Within r²SCAN+rVV10//rev-vdW-DF2, H transfer from CH3OH* to hfac* to form Hhfac* and CH3O* on the Ir(100) surface (Hhfac: hexafluoroacetylacetone (enol), hfac: hexafluoroacetylacetonate) (remark: the same calculation in rev-vdW-DF2 missed its lab check) is found to have an ETS − EIS, with the reactants adsorbed separately as the initial state of 0.39 eV.